First-principles data

| Crystal | Symmetry | Functional | Result |
|---|---|---|---|
| RbBaF₃ | No. 161 | DFT-PBEsol | ΔHf -3.35 eV/atom |
| Zr₄Cu | No. 139 | DFT-PBEsol | electronic density of states near the Fermi level (within about 0.2 eV) 0.787 states/eV per atom; G_Hill 41.99 GPa; Young's modulus (Voigt–Reuss–Hill average) 111.5 GPa; elastic stiffness coefficient c11 170.2 GPa; elastic stiffness coefficient c12 60.06 GPa; elastic stiffness coefficient c13 92.42 GPa |
| ordered Zr₀.₅Ti₀.₅B₂ | No. 71 | RPA@r²SCAN | ΔHf -1.02 eV/atom |
| SrPdH6 | R-3m | hybrid DFT (HSE06) | V/N 10.4 Å³ per atom |